DFT results

triclinic RbAsCl3F (P1) by DFT-r2SCAN -> mean electronic relative permittivity 2.637, long-wavelength refractive index (mean over directions) 1.624
tetragonal potassium gallium disulfide (KGaS2) (I4/mcm) by DFT-PBEsol -> mean electronic relative permittivity 4.872, long-wavelength refractive index (mean over directions) 2.207, birefringence (extraordinary less ordinary index) 0.294
monoclinic GeZrSnO6 (Cm) by DFT-r2SCAN -> mean electronic relative permittivity 4.087, long-wavelength refractive index (mean over directions) 2.022
orthorhombic ordered Ga0.6Al0.4N (Imm2) by HLE16 -> mean electronic relative permittivity 4.574, long-wavelength refractive index (mean over directions) 2.139
rhombohedral SrIn2SnO6 (R-3) by DFT-r2SCAN -> mean electronic relative permittivity 3.422, long-wavelength refractive index (mean over directions) 1.850, birefringence (extraordinary less ordinary index) -0.218
tetragonal Sr4SbTe2Cl (I4/mmm), -2.4% biaxial strain in the (100) plane by DFT-PBEsol (remark: doubtful) -> mean electronic relative permittivity 7.077, long-wavelength refractive index (mean over directions) 2.660
trigonal CsGaSbH (P3m1) by DFT-PBEsol (remark: doubtful) -> mean electronic relative permittivity 11.16, long-wavelength refractive index (mean over directions) 3.341
rhombohedral LaInTe2 (R3m) by DFT-PBEsol (remark: doubtful) -> mean electronic relative permittivity 12.30, long-wavelength refractive index (mean over directions) 3.508
Au3NbTe4 (P-43m) by DFT (LDA) (remark: doubtful) -> mean electronic relative permittivity 10.94, long-wavelength refractive index (mean over directions) 3.308
BaSnS3 (C2/m) by DFT-PBEsol (remark: doubtful) -> mean electronic relative permittivity 7.431, long-wavelength refractive index (mean over directions) 2.726
InGaP2 (Cmmm), at 1.5 GPa by r2SCAN+D3(BJ) -> mean electronic relative permittivity 8.806, long-wavelength refractive index (mean over directions) 2.967
tetragonal BaSiN2 (I-42d), +2.4% biaxial strain in the (110) plane by DFT (LDA) -> mean electronic relative permittivity 6.266, long-wavelength refractive index (mean over directions) 2.503